We ran r²SCAN on La2Pt2NiPd7 (C2/m) and found that its average distance between Pd and its 8 nearest neighbours is 2.735 Å and its average distance between Ni and its 8 nearest neighbours is 2.611 Å.
When Sn8Au2Pd3Ag (Pm) is calculated with r²SCAN, the average distance between Pd and its 8 nearest neighbours is 2.791 Å and the average distance between Ag and its 8 nearest neighbours is 2.864 Å.
We ran r²SCAN on Ni3Pd5Se8 (C2/m) and found that its average distance between Pd and its 8 nearest neighbours is 2.705 Å and its average distance between Ni and its 8 nearest neighbours is 2.609 Å.